First-principles data

LAK on r2SCAN geometries gives an H atom (neighbours Zn at 1.71 Å (which has 3 O), Ga at 1.86 Å (4 O), Zn at 2.02 Å (4 O); nearest O at 2.44 and 2.57 Å) at an O vacancy holding one H (charge +1; as H on metal; the missing O was bonded to 1 Ga and 2 Zn; nearest metals Zn at 1.9 Å, Zn at 2.1 Å, Ga at 2.1 Å, Zn at 2.8 Å and In at 3.3 Å) in amorphous InGaZnO4 (remark: such values missed their lab check, which had only other elements; a learned potential made the glass; includes a lasting rearrangement of the glass; the sign means little, as η is near 1) a ²H quadrupole coupling constant C_Q of 0.043 MHz and a quadrupole asymmetry parameter η of 0.95.
LAK on r2SCAN geometries gives an H atom (of a hydroxyl; nearest O at 0.968 and 2.60 Å; its O has Ga at 1.91 Å (which has 4 O), Zn at 2.00 Å (4 O)) at interstitial H (charge +1; as a hydroxyl; nearest metals Ga at 2.4 Å, Zn at 2.5 Å, Ga at 3.2 Å, In at 3.3 Å and In at 3.6 Å) in amorphous oxide with a metal composition of In:Ga:Zn = 1:1:2 (remark: such values missed their lab check, which had only other elements; a learned potential made the glass) a ²H quadrupole coupling constant C_Q of 0.297 MHz and a quadrupole asymmetry parameter η of 0.06.
LAK on r2SCAN geometries predicts that an H atom (of a hydroxyl; nearest O at 0.974 and 2.10 Å; its O has Zn at 2.16 Å (which has 4 O), In at 2.25 Å (5 O), Zn at 2.26 Å (5 O)) at interstitial H (charge +1; as a hydroxyl; nearest metals Zn at 2.2 Å, Zn at 2.3 Å, In at 2.7 Å, In at 2.8 Å and Zn at 2.9 Å) in a-InZnO (In:Zn = 1:3) (remark: such values missed their lab check, which had only other elements; a learned potential made the glass) has a ²H quadrupole coupling constant C_Q of 0.272 MHz and a quadrupole asymmetry parameter η of 0.06.
r2SCAN meta-GGA predicts that an H atom (neighbours Ga at 1.57 Å (which has 3 O); nearest O at 2.71 and 2.86 Å) at an O vacancy holding one H (charge +1; as H on metal; the missing O was bonded to 2 In and 1 Ga; nearest metals Ga at 1.8 Å, In at 2.6 Å, In at 2.6 Å, Ga at 2.9 Å and In at 3.6 Å) in a-InGaO (In:Ga = 3:1) (remark: such values missed their lab check, which had only other elements; a learned potential made the glass) has a ²H quadrupole coupling constant C_Q of 0.071 MHz and a quadrupole asymmetry parameter η of 0.14.
r2SCAN meta-GGA gives an H atom (of a hydroxyl; nearest O at 0.975 and 2.05 Å; its O has Ga at 1.92 Å (which has 5 O), Zn at 2.03 Å (5 O), In at 2.35 Å (4 O)) at interstitial H (charge -1; as a hydroxyl; nearest metals Ga at 2.4 Å, Zn at 2.6 Å, Ga at 2.6 Å, Ga at 2.6 Å and In at 2.9 Å) in amorphous oxide with a metal composition of In:Ga:Zn = 2:1:1 (remark: such values missed their lab check, which had only other elements; a learned potential made the glass; the structure isn't a minimum in HSE06; metals trap two of the electrons, and in HSE06 such forms are almost never as stable as charge +1; includes a lasting rearrangement of the glass) a ²H quadrupole coupling constant C_Q of 0.265 MHz and a quadrupole asymmetry parameter η of 0.05.
HSE06 on r2SCAN geometries predicts that an H atom (of a hydroxyl; nearest O at 0.976 and 2.05 Å; its O has In at 2.11 Å (which has 6 O), In at 2.24 Å (5 O)) at interstitial H (charge -1; as a hydroxyl; nearest metals In at 2.6 Å, In at 2.7 Å, Ga at 2.9 Å, Ga at 3.0 Å and Ga at 3.2 Å) in a-InGaO (In:Ga = 1:2) (remark: such values missed their lab check, which had only other elements; a learned potential made the glass; metals trap two of the electrons, and in HSE06 such forms are almost never as stable as charge +1; includes a lasting rearrangement of the glass) has a ²H quadrupole coupling constant C_Q of 0.262 MHz and a quadrupole asymmetry parameter η of 0.07.
r2SCAN meta-GGA predicts that an H atom (neighbours Ga at 1.62 Å (which has 4 O); nearest O at 2.58 and 2.63 Å) at an O vacancy holding one H (charge -1; as H on metal; the missing O was bonded to 3 Ga; nearest metals Ga at 1.8 Å, Ga at 2.4 Å, Ga at 2.5 Å, Ga at 2.6 Å and Zn at 3.0 Å) in a-GaZnO (Ga:Zn = 2:1) (remark: such values missed their lab check, which had only other elements; a learned potential made the glass; metals trap two of the electrons, and in HSE06 such forms are almost never as stable as charge +1) has a ²H quadrupole coupling constant C_Q of 0.059 MHz and a quadrupole asymmetry parameter η of 0.12.
HSE06 on r2SCAN geometries predicts that an H atom (neighbours In at 1.78 Å (which has 5 O), Zn at 1.86 Å (4 O); nearest O at 2.48 and 2.55 Å) at interstitial H (charge -1; as H on metal; nearest metals In at 1.8 Å, Zn at 1.9 Å, In at 2.7 Å, Zn at 2.8 Å and Zn at 3.6 Å) in amorphous oxide with a metal composition of In:Ga:Zn = 5:1:3 (remark: such values missed their lab check, which had only other elements; a learned potential made the glass; usually not the lowest form at this charge) has a ²H quadrupole coupling constant C_Q of 0.047 MHz and a quadrupole asymmetry parameter η of 0.61.
LAK on r2SCAN geometries predicts that an H atom (of a hydroxyl; nearest O at 0.974 and 2.76 Å; its O has Ga at 1.94 Å (which has 4 O), Zn at 2.25 Å (4 O), In at 2.27 Å (5 O)) at interstitial H (charge -1; as a hydroxyl; nearest metals Ga at 2.5 Å, In at 2.8 Å, Zn at 2.8 Å, Zn at 3.2 Å and Ga at 3.3 Å) in amorphous oxide with a metal composition of In:Ga:Zn = 3:1:2 (remark: such values missed their lab check, which had only other elements; a learned potential made the glass; it may ionize in a larger cell; metals trap two of the electrons, and in HSE06 such forms are almost never as stable as charge +1) has a ²H quadrupole coupling constant C_Q of 0.279 MHz and a quadrupole asymmetry parameter η of 0.04.
r2SCAN meta-GGA gives an H atom (neighbours In at 1.83 Å (which has 5 O), In at 1.96 Å (5 O); nearest O at 2.52 and 2.53 Å) at an O vacancy holding one H (charge -1; as H on metal; the missing O was bonded to 3 In; nearest metals In at 1.4 Å, In at 1.9 Å, In at 2.3 Å, In at 3.1 Å and In at 3.8 Å) in In₂O₃ in the amorphous state (remark: such values missed their lab check, which had only other elements; a learned potential made the glass; metals trap two of the electrons, and in HSE06 such forms are almost never as stable as charge +1) a ²H quadrupole coupling constant C_Q of 0.063 MHz and a quadrupole asymmetry parameter η of 0.23.
LAK on r2SCAN geometries gives an H atom (of a hydroxyl; nearest O at 1.035 and 1.50 Å; its O has Ga at 1.96 Å (which has 3 O), Zn at 1.99 Å (4 O), In at 2.30 Å (5 O)) at an O vacancy holding two H (charge +2; as one H on metal and a hydroxyl; the missing O was bonded to 2 In and 2 Ga; nearest metals Ga at 1.8 Å, Ga at 2.2 Å, In at 2.4 Å, In at 2.5 Å and Zn at 3.5 Å) in amorphous oxide with a metal composition of In:Ga:Zn = 4:2:3 (remark: such values missed their lab check, which had only other elements; a learned potential made the glass) a ²H quadrupole coupling constant C_Q of 0.120 MHz and a quadrupole asymmetry parameter η of 0.03.
HSE06 on r2SCAN geometries gives an H atom (neighbours Zn at 1.64 Å (which has 3 O), Zn at 1.69 Å (3 O); nearest O at 2.91 and 2.92 Å) at an O vacancy holding two H (charge 0; as two H on metals; the missing O was bonded to 1 Ga and 3 Zn; nearest metals Zn at 1.7 Å, Zn at 1.9 Å, Zn at 1.9 Å, Ga at 2.4 Å and In at 3.5 Å) in amorphous In-Ga-Zn oxide (In:Ga:Zn = 1:2:1) (remark: such values missed their lab check, which had only other elements; a learned potential made the glass; includes a lasting rearrangement of the glass) a ²H quadrupole coupling constant C_Q of 0.062 MHz and a quadrupole asymmetry parameter η of 0.47.